{"formula": "Sr2RhCdN", "sg": "P4/mmm", "xc": "vdW-DF-cx", "volume [Å³ per atom]": 22.1}
{"formula": "Ba3SrTa2O9", "sg": "P63/m", "case": "at 9 GPa", "xc": "B3PW91", "theoretical band gap [eV]": 5.96}
{"formula": "Mn5Fe4Rh", "sg": "P4/mmm", "xc": "optPBE-vdW", "formation energy [eV per atom]": 0.05}
{"formula": "monoclinic In3Ga3S2Te4", "sg": "Cm", "xc": "HSE06+D3(BJ)", "theoretical band gap [eV]": 1.52}
{"formula": "MgZn4S3Se2", "sg": "I-4m2", "xc": "DFT-HSE06", "theoretical smallest direct gap [eV]": 3.205}
{"formula": "monoclinic ordered Ga0.5Al0.5P0.5Sb0.5", "sg": "P2/m", "xc": "DFT-r2SCAN", "lattice constant a [Å]": 7.165, "lattice constant b [Å]": 4.120, "lattice constant c [Å]": 7.181, "density [g/cm³]": 4.133, "mean distance to the nearest neighbour [Å]": 2.462, "β of the conventional cell [°]": 109.0}
{"formula": "monoclinic PbGe2S3", "sg": "P2_1/m", "xc": "PET-OMat-S (machine-learned potential)", "remark": "doubtful: it relaxed to a cell whose proportions differ from the given one's by over 8%", "volume [Å³ per atom]": 25.3}
{"formula": "orthorhombic TiTaMo5", "sg": "Fmm2", "xc": "r2SCAN+SOC", "density of states within about 0.2 eV of the Fermi level [states/eV per atom]": 0.774}
{"formula": "tetragonal BiSO", "sg": "I4/mmm", "xc": "DFT (LDA)", "remark": "without LO-TO splitting", "highest zone-center phonon [cm⁻¹]": 501}
{"formula": "tetragonal Ti5Co4Al", "sg": "P4/mmm", "case": "(110) biaxial strain, ε∥ = -3%, ε⊥ = 0", "xc": "EAM (force field)", "remark": "doubtful: it relaxed to a cell whose proportions differ from the given one's by over 8%", "energy relative to the unstrained cell [meV/atom]": 25.39, "mean in-plane stress, positive in tension [GPa]": -9.893}
{"formula": "Ga4Al3As7", "sg": "R3", "xc": "DFT-HSE06", "lattice constant a [Å]": 10.62, "lattice constant c [Å]": 9.834, "density [g/cm³]": 4.585, "mean distance to the nearest neighbour [Å]": 2.457, "shortest distance from Al to its first shell of neighbours [Å]": 2.456, "longest distance from Al to its first shell of neighbours [Å]": 2.457}
{"formula": "tetragonal SmFeGa", "sg": "P4/nmm", "case": "in the SmFeSi lattice", "xc": "DFT-PBEsol", "mean distance to the nearest neighbour [Å]": 2.592, "mean distance from the Ga site to its 4 nearest neighbours [Å]": 2.386}